Calculated properties

* AgTa(BO3)2 (R-3), temperature: 300: Boltzmann equation in PET-MAD, on a structure that the potential relaxed and DFT didn't MLIP-BTE ⟨κ_lat⟩ at 300 K 3.67 W/(m·K), κph at 300 K along the most thermally conductive direction, from the BTE using a machine learning potential (MLP) 4.47 W/(m·K), κL along the lowest-κ direction at 300 K (MLIP, BTE) 2.07 W/(m·K), highest-to-lowest directional ratio of lattice thermal conductivity κl at 300 K obtained by solving the BTE with a machine learning potential (MLP) 2.16, κL,avg (300 K, isotopically pure, BTE, MLIP) 3.70 W/(m·K), mean relative phonon linewidth at 300 K (BTE, machine-learning potential) 2.2 %
* Hg2Pd3O8 (R-3m), temperature: 300: Boltzmann equation in PET-MAD, on a structure that the potential relaxed and DFT didn't MLIP-BTE ⟨κ_lat⟩ at 300 K 6.56 W/(m·K), κph at 300 K along the most thermally conductive direction, from the BTE using a machine learning potential (MLP) 7.82 W/(m·K), κL along the lowest-κ direction at 300 K (MLIP, BTE) 4.03 W/(m·K), highest-to-lowest directional ratio of lattice thermal conductivity κl at 300 K obtained by solving the BTE with a machine learning potential (MLP) 1.94, κL,avg (300 K, isotopically pure, BTE, MLIP) 6.64 W/(m·K), mean relative phonon linewidth at 300 K (BTE, machine-learning potential) 1.3 %